Computed values

According to DFT (r2SCAN), a Zn atom (bonded to 4 O; 2.72 Å from the defect) at an O vacancy holding one H (charge -1; as H on metal; the missing O was bonded to 1 In and 2 Zn; nearest metals Zn at 1.6 Å, Zn at 1.9 Å, In at 2.0 Å, Zn at 3.0 Å and Zn at 3.1 Å) in amorphous multicomponent oxide with In, Ga and Zn cations in a mole ratio of 1:1:2 (remark: such values missed their lab check; a learned potential made the glass; it may ionize in a larger cell; metals trap two of the electrons, and in HSE06 such forms are almost never as stable as charge +1) has a nuclear quadrupole coupling constant C_Q of ⁶⁷Zn of -35.2 MHz and a quadrupole asymmetry parameter η of 0.87.

According to LAK on r2SCAN geometries, a Zn atom (bonded to 4 O; 2.49 Å from the defect) at an O vacancy (charge +2; the missing O was bonded to 4 Zn; nearest metals Zn at 2.4 Å, Zn at 2.5 Å, Zn at 2.5 Å, Zn at 2.6 Å and Zn at 2.8 Å) in amorphous indium-zinc oxide (1:3 In:Zn) (remark: such values missed their lab check; a learned potential made the glass) has a nuclear quadrupole coupling constant C_Q of ⁶⁷Zn of 43.9 MHz.

At the HSE06 on r2SCAN geometries level, a Zn atom (bonded to 5 O; to 6 O without the defect; 3.96 Å from the defect) at interstitial H (charge +1; as a hydroxyl; nearest metals In at 2.4 Å, In at 2.6 Å, Ga at 2.7 Å, In at 3.1 Å and In at 3.3 Å) in amorphous multicomponent oxide with In, Ga and Zn cations in a mole ratio of 2:2:1 (remark: such values missed their lab check; a learned potential made the glass; includes a lasting rearrangement of the glass; the sign means little, as η is near 1) shows a nuclear quadrupole coupling constant C_Q of ⁶⁷Zn of 19.3 MHz.

At the HSE06 on r2SCAN geometries level, a Zn atom (bonded to 4 O at 1.93 to 1.97 Å) in a-InGaZnO$_{4}$ (cooling rate 270 K/ps) (quenched sample no. 1, free of defects) (remark: such values missed their lab check; a learned potential made the glass) shows a nuclear quadrupole coupling constant C_Q of ⁶⁷Zn of 16.8 MHz.